O dangling bond (backed by one Si) with added H near the interface of SiO2 on Si0.75Ge0.25(001) strained to Si, 5.4 Å into the amorphous SiO2 from interface 1; r2SCAN (remark: one site in one model; a lower structure may be missing; the same calculation in HSE06 missed its lab check); binding energy (positive if bound) relative to interstitial H 5.4 Å into the amorphous SiO2 (Fermi level at the VBM of Si0.75Ge0.25): 4.14 eV; binding energy (positive if bound) relative to interstitial H 5.4 Å into the amorphous SiO2 (Fermi level at mid-gap of Si0.75Ge0.25): 3.97 eV; binding energy (positive if bound) relative to interstitial H 5.4 Å into the amorphous SiO2 (Fermi level at the CBM of Si0.75Ge0.25): 3.40 eV